LDA predicts that W2IrCu in No. 139 has a mean atomic volume of 14.0 Å^3/atom.